DFT results

compound	case	theory	remark	integrated IR absorption intensity per cell, summed over both in-plane polarisations [km/mol]
hydroxylated (101) face of α-cristobalite SiO2 with 4.9 OH nm⁻² present as single silanols	band of the Si-O stretch of O bonded to C and Si (mixed with the symmetric Si-C stretch of CH3 bonded to Si; one mode per cell) at the reacting site after the step O-H* + SiMe3(OEt) → O-SiMe2(OEt)* + CH4, 1.6 nm² cell	DFT-PBEsol	not checked against measurements; the product may have lower forms; rough, from few k-points	50